Calculated properties

transition-state theory on r2SCAN+rVV10 gives the reaction Si-O + NH3 → Si-NH2 + H-O of one molecule with one Si-O bond in amorphous Zn2SiO4 (at one 1.63 Å bond picked for a low transition state, with the attacked Si bonded to 4 O, and the leaving O to 1 Si and 2 Zn at angles of 112° and 141° to the bond) (remark: not checked against measurements; a learned potential made the glass; other bonds change too; the search is unsure in glasses with a metal; rough, as the saddle's unstable mode wasn't resolved; the attacked bond doesn't fully break; includes a lasting rearrangement of the glass; no tunnelling or back reaction) a log10 of the rate per bond in s⁻¹ (in equilibrium with the gas at 1 bar, 400 °C) of 0.0 and a log10 of the rate per bond in s⁻¹ (in equilibrium with the gas at 1 bar, 900 °C) of 2.2.
transition-state theory on r2SCAN+rVV10 predicts that the reaction Ti-O + NH3 → Ti-NH2 + H-O of one molecule with one Ti-O bond in amorphous-phase SrTiO3 (for cleavage of one typical 1.83 Å bond between the Ti under attack (bound to 5 O) and the departing O (bound to 2 Ti and 2 Sr, at 90°, 94° and 129° to that bond)) (remark: not checked against measurements; a learned potential made the glass; other bonds change too; may be several orders of magnitude too high; the search is unsure in glasses with a metal; the attacked bond doesn't fully break; no tunnelling or back reaction) has a log10 of the rate per bond in s⁻¹ (in equilibrium with the gas at 1 bar, 25 °C) of -23.5.
transition-state theory on r2SCAN+rVV10 predicts that the reaction Si-O + HBr → Si-Br + H-O of one molecule with one Si-O bond in amorphous-phase Hf2Si2O5N2 (a single typical 1.67 Å bond between the attacked Si (bound to 2 O, 2 N) and the leaving O (bound to 2 Si, bond angle 129°)) (remark: not checked against measurements; a learned potential made the glass; other bonds change too; the search is unsure in glasses with a metal; the highest of 2 saddles; no tunnelling or back reaction) has a log10 of the rate per bond in s⁻¹ (in equilibrium with the gas at 1 bar, 400 °C) of -11.0 and a log10 of the rate per bond in s⁻¹ (in equilibrium with the gas at 1 bar, 900 °C) of -4.3.
transition-state theory on r2SCAN+rVV10 predicts that the reaction Si-N + CH3OH → Si-OCH3 + H-N of one molecule with one Si-N bond in amorphous Si2N2O (at one 1.75 Å bond picked as typical, with the attacked Si bonded to 1 O and 3 N, and the leaving N to 3 Si at angles of 87° and 134° to the bond) (remark: not checked against measurements; a learned potential made the glass; other bonds change too; the attacked bond doesn't fully break; no tunnelling or back reaction) has a log10 of the rate per bond in s⁻¹ (in equilibrium with the gas at 1 bar, 400 °C) of -18.2 and a log10 of the rate per bond in s⁻¹ (in equilibrium with the gas at 1 bar, 900 °C) of -9.0.